Simulation summary

MgPb2SnS4 in C2/m was studied in DFT (r2SCAN), where its lowest optical phonon at the zone centre (negative if imaginary) equals 48.96 cm⁻¹. Within DFT (PBEsol), KB3S5 in P1 (+2.4% uniaxial strain along [010]) is found to have a volume of 21 Å³ per atom. Within r2SCAN+D3(BJ), KAgF2 in P63/mmc (+1.5% biaxial strain in the (11-20) plane) is found to have an energy relative to the unstrained cell of 1.270 meV/atom and a mean in-plane stress, positive in tension of 0.859 GPa. Within WC, Li2MgCl4 in Cmmm is found to have a formation energy of -2.0 eV per atom. YSbSe in I4/mmm was studied in r2SCAN-L, where its volume equals 25 Å³ per atom. SrZn2GaSi in I4mm was studied in DFT (LDA), where its volume equals 18 Å³ per atom. Ti3Pb in P63/mmc was studied in DFT (r2SCAN), where its density equals 7.913 g/cm³, its mean distance to the nearest neighbour equals 2.912 Å, its lattice constant a equals 5.953 Å, its lattice constant c equals 4.798 Å and its mean distance from the Pb site to its 12 nearest neighbours equals 2.978 Å. In2Ga2AlAs5 in R3m was studied in PET-OMat-S (machine-learned potential), where its lowest optical phonon at the zone centre (negative if imaginary) equals 33.62 cm⁻¹.